Computed values

| Compound | Symmetry | System | Functional | Remark | Result | experiment |
|---|---|---|---|---|---|---|
| hexagonal HfZrTiN3 | P-6m2 | +1% biaxial strain in the (0001) plane, other dimensions held | PBE | - | mean distance to the nearest neighbour 2.238 Å; shortest distance from Ti to its first shell of neighbours 2.210 Å; longest distance from Ti to its first shell of neighbours 2.215 Å | - |
| cubic Na3CaYSe4 | P-43m | - | PBEsol | - | mean electronic relative permittivity 4.385; long-wavelength refractive index (mean over directions) 2.094; birefringence (extraordinary less ordinary index) 0.000 | - |
| trigonal PbTiN2 | P3m1 | - | PET-MAD-S 1.6+D3(BJ) (machine-learned potential) | - | lowest optical phonon at the zone centre (negative if imaginary) 79.02 cm⁻¹ | - |
| TbMn9Si4 | I4/mcm | - | PBE | - | volume 12.7 Å³/atom | - |
| triclinic Ga2Ge4O11 | P-1 | - | rev-vdW-DF2 | - | electron effective mass 0.37 m_e | - |
| rhombohedral ordered Cd0.5Zn0.5O | R3m | +3% biaxial strain in the (10-10) plane, other dimensions held | PBE | - | energy relative to the unstrained cell 18.76 meV/atom; mean in-plane stress, positive in tension 6.496 GPa | - |
| monoclinic KYAl8 | C2/m | - | PBE | - | calculated band gap 0.00 eV | - |
| Sb2WO6 | Aea2 | +4.5% biaxial strain in the (010) plane | rSCAN | doubtful | electron effective mass 0.96 m_e | - |
| ordered InTe0.5Se0.5 | - | freestanding sheet, +0.75% biaxial strain in its plane | HSEsol | doubtful: the step to a band edge, which was taken from another method's bands, may not hold here | calculated band gap 1.82 eV | - |
| α-quartz silica | P3221 | +2.4% biaxial strain in the (0001) plane | PBE | - | lattice constant a 5.150 Å; lattice constant c 5.499 Å; density 2.370 g/cm³; mean distance to the nearest neighbour 1.626 Å; shortest distance from Si to its first shell of neighbours 1.626 Å; longest distance from Si to its first shell of neighbours 1.627 Å | unstrained SiO2 (quartz, P3121): density 2.66 g/cm³ (amethyst variety); unstrained SiO2 (α-quartz, P3221): a = 4.914, c = 5.405 Å |
| rhombohedral indium | R-3m | - | vdW-DF2 | doubtful | density of states within about 0.4 eV of the Fermi level 0.626 states/eV per atom | - |
| orthorhombic MgCuOS | Pmmm | - | MACE-MPA-0 (machine-learned potential) | - | volume 14.7 Å³/atom | - |
| orthorhombic BaPbZr2O6 | Amm2 | +2.4% biaxial strain in the (001) plane | PBE | - | volume 15.5 Å³/atom | - |
| trigonal Pb5C4Ge | P3m1 | - | r²SCAN | - | volume 21.1 Å³/atom | - |
| rhombohedral gallium oxide | R3m | - | HSEsol | - | calculated band gap 3.62 eV | Ga2O3 (β, C2/m): band gap 4.85 eV (approximate) |
| trigonal Nb2SSe2Te | P3m1 | - | LAK | - | density of states within about 0.2 eV of the Fermi level 0.926 states/eV per atom | - |